DFT results

At the HSE06 with spin–orbit coupling level, conduction electrons in BiS₂ (P2₁, monoclinic) shows a Seebeck coefficient at 900 K (doping 1e+18 per cm³) of -515 μV/K, a Seebeck coefficient at 900 K (doping 1e+19 per cm³) of -374 μV/K, a Seebeck coefficient at 900 K (doping 1e+20 per cm³) of -202 μV/K and a Seebeck coefficient at 900 K (doping 1e+21 per cm³) of -89 μV/K.
At the DFT (r2SCAN) level, ZrMoP (P6̄2m, hexagonal) shows a rms displacement at 298 K (Zr, c) of 0.054 Å, a rms displacement at 298 K (Zr, perpendicular to c) of 0.060 Å, a rms displacement at 298 K (Mo, c) of 0.056 Å, a rms displacement at 298 K (Mo, perpendicular to c) of 0.049 Å, a rms displacement at 298 K (P, c) of 0.058 Å and a rms displacement at 298 K (P, perpendicular to c) of 0.061 Å.
According to DFT (r2SCAN), ordered Sr₀.₅Ca₀.₅AgP (P3̄m1, trigonal) (calculated at 300 K) has a lattice thermal conductivity of 2.6 W/(m K), an isotopically pure lattice thermal conductivity of 2.6 W/(m K), a lattice thermal conductivity in 100 nm grains of 2.1 W/(m K), a lattice thermal diffusivity of 1.5 mm²/s, an isochoric heat capacity of 1.78 MJ/(m³ K) and a heat capacity weighted anharmonic linewidth percent of frequency of 2.1.
At the DFT (r2SCAN) level, LiYS₂ (R3̄m, rhombohedral) shows an electronic permittivity of 5.30, an ionic permittivity of 13.1, a refractive index of 2.30, a birefringence of 0.195, a reflectance below the gap of 0.155 and an electronic polarisability of 11.5 Å³ per formula unit.
At the HSE06 with spin–orbit coupling level, hole carriers in RbAlO₂ (Fd3̄m, cubic) shows a highest power factor over relaxation time (300 K) of 37 ×10¹⁰ W/(m K² s), a highest power factor over relaxation time (600 K) of 58 ×10¹⁰ W/(m K² s) and a highest power factor over relaxation time (900 K) of 69 ×10¹⁰ W/(m K² s).
At the r2SCAN with spin–orbit coupling level, electrons in BiAs3S6 (P21/m) (remark: The undoped crystal's own electrons and holes change the coefficient by 10 μV/K or more up to 10¹⁸ per cm³ at 900 K, and the second set's often at heavier doping and lower temperature too. Those values hang on the gap, and on giving electrons and holes the same relaxation time. r2SCAN usually makes a gap too narrow. HSE06 gives these bands a gap of 1.26 eV) shows a Seebeck coefficient at 600 K (doping 1e+18 per cm³) of -568 μV/K, a Seebeck coefficient at 600 K (doping 1e+19 per cm³) of -371 μV/K, a Seebeck coefficient at 600 K (doping 1e+20 per cm³) of -178 μV/K and a Seebeck coefficient at 600 K (doping 1e+21 per cm³) of -57 μV/K.
According to DFT (r2SCAN), AgSbTeO₆ (P3̄1c, trigonal) (calculated at 300 K) has a cubic forces at classical thermal displacements percent of harmonic of 13, a four phonon percent of heat carrying phonons scattering of 18 and a tunnelling percent of conductivity of 6.
At the DFT (r2SCAN) level, Ti₅Sn₃ (P6₃/mcm, hexagonal) shows a rms displacement at 298 K (Ti, c) of 0.085 Å, a rms displacement at 298 K (Ti, perpendicular to c) of 0.084 Å, a rms displacement at 298 K (Sn, c) of 0.077 Å and a rms displacement at 298 K (Sn, perpendicular to c) of 0.073 Å.
At the DFT (r2SCAN) level, Ru₃Sn₇ (Im3̄m, cubic) shows a vibrational free energy (50 K) of 25 meV/atom, a vibrational free energy (100 K) of 20 meV/atom, a vibrational free energy (200 K) of -3 meV/atom, a vibrational free energy (298 K) of -37 meV/atom, a vibrational free energy (600 K) of -185 meV/atom and a vibrational free energy (1000 K) of -441 meV/atom.
At the DFT (r2SCAN) level, Sr₄GeN₄ (C2/c, monoclinic) shows a strongest infrared line of 403 cm-1, a strongest infrared line's intensity of 1410 km/mol, a total infrared intensity of 8570 km/mol and a highest polar longitudinal frequency of 655 cm-1.
At the r2SCAN and r2SCAN+rVV10 level, GaSb (P4₂/mnm, tetragonal) (remark: has imaginary modes) shows a static permittivity of 14.5. In the lab, GaSb (F-43m) shows a static permittivity of 15.69 (table mostly at 300 K).
At the DFT (r2SCAN) level, Y4O4Se3 (Amm2) (remark: signs depend on the cell's orientation) shows a piezoelectric stress coefficient (e15) of 1.24 C/m², a piezoelectric stress coefficient (e24) of -0.13 C/m², a piezoelectric stress coefficient (e31) of 0.10 C/m², a piezoelectric stress coefficient (e32) of -0.06 C/m² and a piezoelectric stress coefficient (e33) of 0.02 C/m².